Simulation summary

With DFT (r2SCAN), we obtain for Ba4Zr3TiO12 (P4/mmm) a m* of holes parallel to the (001) plane of 2.8 m0 and a hole mass parallel to the c-axis of 5.4 m0.
With DFT (r2SCAN), we obtain for rhombohedral magnesium gallate (R3m) a m* of holes parallel to the (001) plane of 4.4 m0 and a hole mass parallel to the c-axis of 4.0 m0.
With DFT (r2SCAN), we obtain for monoclinic barium titanium sulfide (Cc) a hole mass along an axis tilted 20° from [101] of 2.4 m0 and a hole mass transverse to that direction of 0.74 m0.
Calculations on monoclinic Na2Cd2IrO6 (C2/m) with DFT (r2SCAN) yield a valence-band hole effective mass at an angle of 2° to a of 1.4 m0, an effective hole mass parallel to b of 3.5 m0 and a hole effective mass at 2° from the normal to the ab plane of 9.2 m0.
With DFT (r2SCAN), we obtain for orthorhombic K5LaO4 (Immm) a hole mass parallel to the c-axis of 8.9 m0, an effective hole mass parallel to b of 12 m0 and a hole effective mass along the a axis of 22 m0.
Calculations on tetragonal CoGaAlS4 (P4_122) with DFT (r2SCAN) yield a m* of holes parallel to the (001) plane of 8.0 m0 and a hole mass parallel to the c-axis of 4.6 m0.
With r2SCAN+rVV10, we obtain for monoclinic BaTeF (C2/m) an effective hole mass parallel to b of 0.78 m0, a valence-band hole effective mass at an angle of 2° to a of 1.8 m0 and a hole effective mass at 2° from the normal to the ab plane of 19 m0.
Calculations on Cs3Ca2CdF9 (P-3m1) with DFT (r2SCAN) yield a m* of holes parallel to the (001) plane of 7.1 m0 and a hole mass parallel to the c-axis of 8.1 m0.
With DFT (r2SCAN), we obtain for trigonal AcIn(PO4)2 (P-3) a m* of holes parallel to the (001) plane of 2.4 m0 and a hole mass parallel to the c-axis of 2.1 m0.
With r2SCAN+rVV10, we obtain for triclinic C9H8BrN3O (P-1) a hole mass along an axis tilted 25° from [10−1] of 14 m0, a hole mass along an axis tilted 34° from [1−11] of 17 m0 and a hole mass along an axis tilted 29° from [111] of 24 m0.
Calculations on orthorhombic K2NaGaSb2 (Ibam) with r2SCAN+rVV10 yield a hole effective mass along the a axis of 0.44 m0, a hole mass parallel to the c-axis of 1.2 m0 and an effective hole mass parallel to b of 9.6 m0.
With DFT (r2SCAN), we obtain for monoclinic MgMnScS4 (C2/c) a hole effective mass at 11° from the normal to the ab plane of 1.1 m0, a valence-band hole effective mass at an angle of 11° to a of 3.2 m0 and an effective hole mass parallel to b of 3.2 m0.
With r2SCAN+U, we obtain for monoclinic Y2MnFeO6 (P2_1/c) an effective hole mass parallel to b of 0.66 m0, a hole effective mass along the a axis of 0.74 m0 and an effective hole mass along the ab-plane normal of 42 m0.
Calculations on tetragonal CsPbI2Br (I4/mcm) with r2SCAN+rVV10 yield a m* of holes parallel to the (001) plane of 0.20 m0 and a hole mass parallel to the c-axis of 0.24 m0.
With r2SCAN+rVV10, we obtain for orthorhombic HfGeS3 (Pnma) an effective hole mass parallel to b of 0.85 m0, a hole effective mass along the a axis of 0.88 m0 and a hole mass parallel to the c-axis of 3.0 m0.
With r2SCAN+rVV10, we obtain for orthorhombic Ca3SbAs (Cmce) a hole effective mass along the a axis of 0.26 m0, an effective hole mass parallel to b of 1.2 m0 and a hole mass parallel to the c-axis of 2.4 m0.
Calculations on rhombohedral Rb2SmInI6 (R3) with r2SCAN+rVV10 yield a m* of holes parallel to the (001) plane of 0.99 m0 and a hole mass parallel to the c-axis of 1.6 m0.
With r2SCAN+rVV10, we obtain for Si(SO4)2 (C2/m) a hole effective mass at 6° from the normal to the ab plane of 1.8 m0, a valence-band hole effective mass at an angle of 6° to a of 6.2 m0 and an effective hole mass parallel to b of 13 m0.
Calculations on tetragonal aluminium vanadate (I-4) with DFT (r2SCAN) yield a m* of holes parallel to the (001) plane of 2.4 m0 and a hole mass parallel to the c-axis of 2.8 m0.
Calculations on BNH2F2 (Cmc21) with r2SCAN+rVV10 yield a hole mass parallel to the c-axis of 0.70 m0, an effective hole mass parallel to b of 10 m0 and a hole effective mass along the a axis of 13 m0.
With r2SCAN+rVV10, we obtain for rhombohedral K2TlInCl6 (R3) a m* of holes parallel to the (001) plane of 2.0 m0 and a hole mass parallel to the c-axis of 1.6 m0.
Calculations on monoclinic CuCd3Br8 (C2/m) with r2SCAN+rVV10 yield an effective hole mass along a direction tilted 4° from the normal to the b–c plane of 2.4 m0, an effective hole mass parallel to b of 4.3 m0 and a hole effective mass mh* at 4° from [001] of 4.4 m0.
Calculations on monoclinic NaBiMgS3 (P2_1/m) with DFT (r2SCAN) yield a hole effective mass at 19° from the normal to the ab plane of 0.43 m0, an effective hole mass parallel to b of 2.8 m0 and a valence-band hole effective mass at an angle of 19° to a of 3.4 m0.
With r2SCAN+rVV10, we obtain for monoclinic Ba3Sc2Sb4 (C2/m) a hole effective mass mh* at 9° from [001] of 0.28 m0, an effective hole mass along a direction tilted 9° from the normal to the b–c plane of 1.0 m0 and an effective hole mass parallel to b of 1.4 m0.